trigonal ordered NiZn$_{0.5}$Hg$_{0.5}$Sb$_2$ in P-3m1 by PBE -> density of states within about 0.4 eV of the Fermi energy 0.397 states/eV per atom
CsSe2O6 in Fd-3m by PBE -> density of states within about 0.4 eV of the Fermi energy 0.083 states/eV per atom, isotropic shear modulus μ (Hill approximation) 81.79 GPa, E$_{Hill}$ 196.3 GPa, Poisson's ratio (Hill) 0.200, polycrystalline P-wave velocity 6.468 km s⁻¹, v$_t$ (polycrystal) 3.960 km s⁻¹